Simulation summary

We ran RPBE on B solute at the hcp Ru (213̄1) twin boundary (boundary loaded with 1.07 solute atoms per nm²) (remark: the same calculation in r2SCAN missed its lab check) and found that its ΔE_seg of the lowest-energy segregation site vs. the most stable bulk Ru site (negative = favourable) is -2.09 eV.